Within DFT-PBE, a (0 0 1)-oriented cubic ZrC surface (thickness t = 11.8 Å) is found to have a specific surface energy of 1.59 J/m². Experiment gives ZrC (Fm-3m) a mean surface energy of 0.9 J/m².
Ag5Bi (R32) was studied in DFT-PBE, where its calculated band-gap energy equals 0.00 eV.
Within DFT-PBEsol, Cd substituting for Al (next to 7 Al and 5 Ni) in Ni3Al5 (C2/m) (1 in 20) is found to have a substitutional energy of 1.08 eV.
Within optB88-vdW, a neutral Ru vacancy in TiRu2Al (P4/mmm) (32-atom cell) (remark: doubtful) is found to have a DOS near EF (about ±0.4 eV) of 0.526 states/eV per atom.
The (100) surface of SiO2 (P21) (8.7 Å film) was studied in revTPSS, where its EA equals 2.82 eV. Experiment gives SiO2 (amorphous) an electron affinity of 0.9 eV (298 K).
a (1 0 0)-oriented PtNiSi2 surface (Pmn21) (thickness t = 3.5 Å) was studied in DFT (LDA) (remark: doubtful), where its DOS near EF (about ±0.2 eV) equals 0.751 states/eV per atom.
a (10-10)-oriented Sn3PtTe8 surface (P-3m1) (thickness t = 3.7 Å) was studied in DFT-PBE, where its DOS near EF (about ±0.2 eV) equals 0.247 states/eV per atom.
a (1 0 0)-oriented FeNi4 surface (C2/m) (thickness t = 7.2 Å) was studied in DFT-PBE, where its specific surface energy equals 2.28 J/m².